NiCuAl6 (P-6m2), at 3 GPa / DFT (LDA) / DOS within ~0.2 eV of E$_{F}$: 0.486 states/eV per atom
Cr$_{3}$TlB$_{4}$ (Pmmm) / DFT-r2SCAN / DOS within ~0.2 eV of E$_{F}$: 0.509 states/eV per atom / spin polarisation in the vicinity of the Fermi level: 40.91 % / max. atomic spin moment m$_{s}$: 2.623 Bohr magnetons
LaIrP (I4$_{1}$md), biaxially strained by -1.5% in the (110) plane / optB88-vdW / DOS within ~0.2 eV of E$_{F}$: 0.652 states/eV per atom
Pt2NBr (P-4m2), on the lattice of Pt2NI / SCAN (remark: doubtful) / DOS within ~0.2 eV of E$_{F}$: 0.300 states/eV per atom